Task: estimate the MACE-MPA-0 (machine-learned potential) result for Ga$_{2}$InAuBa in Imm2.
Answer: bulk modulus 45 GPa

Q: What does HSE give for W$_{2}$InScO$_{8}$ in P$\bar{3}$m1 (at 8 GPa)?
A: The calculated band gap is 3.06 eV.

Task: estimate the OFR2 result for AuLuTe2 in R-3m (in the ScAuTe2 lattice).
Answer: calculated smallest direct gap 0.900 eV

Task: estimate the GGA-PBEsol result for Pt$_{2}$TaMg in P4/mmm.
Answer: resistivity at 300 K 9.0 μΩ cm

Q: What does r²SCAN give for Cu3Au-type InPt$_{3}$ (+3.6% strain along [001], no Poisson relaxation) (remark: without LO-TO splitting)?
A: The highest zone-center phonon is 166 cm-1.

Q: What does HSE give for BaAgBSe3 in C2/m (at 6 GPa) (remark: without LO-TO splitting)?
A: The highest zone-center phonon is 778 cm-1.

Q: What does PBEsol+D3 give for HgSiF6 in R-3?
A: The bulk modulus is 61 GPa.

Task: estimate the HISS result for SnPb$_{2}$STe$_{2}$ in P3m1.
Answer: calculated band gap 0.87 eV